{"formula": "IrZn4", "sg": "I4/m", "case": "(211) face", "xc": "GGA-PBEsol", "surface energy [J/m2]": 1.4}
{"formula": "BaSm5Al3Si9ON20", "sg": "P1", "xc": "DD-RSH-CAM", "remark": "4f levels left out", "calculated band gap Eg [eV]": 4.7}
{"formula": "β-cobalt pyrophosphate", "xc": "r2SCAN meta-GGA", "enthalpy of formation [eV atom⁻¹]": -2.0}
{"formula": "hexagonal ScRuSi", "case": "face: (1 0 1)", "xc": "GGA-PBEsol", "(101) surface energy (lowest-energy termination) [J/m2]": 2.00, "work function of the most stable (101) termination [eV]": 2.83}
{"formula": "Zr3Si2", "sg": "P4/mbm", "xc": "GGA-PBEsol", "enthalpy of formation [eV atom⁻¹]": -1.0, "observed": "formation enthalpy -92 kcal/mol (tetragonal)"}
{"formula": "LiGaGe-type lithium zinc antimonide", "xc": "r2SCAN meta-GGA", "mass density [g/cm3]": 5.31, "decomposition energy (negative if stable) [meV per atom]": -45, "cohesive energy (E_coh) [eV atom⁻¹]": 2.32, "observed": "density 5.222 g/cm³ (GaGeLi type)"}
{"formula": "Y5Ir2O12", "sg": "C2/m", "xc": "r2SCAN meta-GGA", "V/N [Å3/atom]": 13}
{"formula": "NbPt2Cu", "sg": "Pmmn", "case": "(001) face", "xc": "the study of adsorption in HSE06 (starting from r2SCAN's structures)", "E_ads of CO (HSE06) [eV]": -1.399}
{"formula": "KSrBiWO6", "sg": "P42/nnm", "case": "(111) face", "xc": "r2SCAN meta-GGA", "remark": "may be polar", "surface energy [J/m2]": 0.9}
{"formula": "ZnMn15O4F24", "sg": "Cm", "xc": "r2SCAN+U", "V/N [Å3/atom]": 12}
{"formula": "Sc6Co5Ru", "sg": "Immm", "xc": "r2SCAN meta-GGA", "shear elastic modulus [GPa]": 68, "Young's modulus E [GPa]": 167}
{"formula": "V2MoRe", "sg": "Fm-3m", "case": "(110) face", "xc": "r2SCAN meta-GGA", "E_vac − EF [eV]": 4.7}
{"formula": "TmPaO4", "sg": "P4/mmm", "xc": "r2SCAN meta-GGA", "remark": "4f moments left out", "magnetic moment [μB/atom]": 0.0}
{"formula": "ZrMoN2", "sg": "P63/mmc", "case": "(10-13) surface", "xc": "r2SCAN meta-GGA", "E_vac − EF [eV]": 3.2}
{"formula": "LaCu3Si2", "sg": "C2/m", "xc": "r2SCAN meta-GGA", "mass density [g/cm3]": 6.53, "decomposition energy (negative if stable) [meV per atom]": 53, "cohesive energy (E_coh) [eV atom⁻¹]": 4.62, "total DOS at the Fermi energy [per eV per atom]": 0.31}
{"formula": "La10S19", "sg": "P42/n", "xc": "r2SCAN+rVV10", "shear elastic modulus [GPa]": 42, "Young's modulus E [GPa]": 107}
{"formula": "In2Se2S", "sg": "I41md", "case": "(110) face", "xc": "r2SCAN meta-GGA", "remark": "on (110), C next to In, H to In and S", "r2SCAN activation energy for dissociation of adsorbed CH4 [eV]": 1.60, "energy barrier for dissociating gaseous CH4 on the surface (r²SCAN) [eV]": 1.488, "transition-state (TS) energy for CH4 splitting at the r2SCAN level [eV]": 1.49}
{"formula": "Sc7Ni2Te2", "sg": "Imm2", "xc": "r2SCAN+rVV10", "remark": "the magnetic order is undecided", "magnetic moment [μB/atom]": 0.1}
{"formula": "In2TeS2", "sg": "Cmc21", "xc": "r2SCAN+rVV10", "bulk modulus K [GPa]": 25}
{"formula": "ferroelectric strontium bismuth tantalate", "xc": "G0W0 with spin-orbit coupling", "calculated band gap Eg [eV]": 4.2, "observed": "band gap 3.94 eV (photoconductivity)"}
{"formula": "Ag2CuSbS4", "sg": "I-42m", "xc": "r2SCAN meta-GGA", "magnetic moment [μB/atom]": 0.0}
{"formula": "RbBa2Ta3O10", "sg": "P4/mmm", "xc": "G₀W₀@r2SCAN", "one-shot GW band gap [eV]": 3.93}
{"formula": "Nb3B2", "sg": "P4/mbm", "case": "(100) surface", "xc": "r2SCAN meta-GGA", "E_vac − EF [eV]": 3.9, "observed": "Nb3B2 (P4/mbm): work function 3.37 eV (298 K)"}
{"formula": "Ca5Ir3O12", "sg": "P-62m", "case": "neutral oxygen vacancy", "xc": "r2SCAN meta-GGA", "change in net magnetic moment per vacancy [μ_B]": 0.19}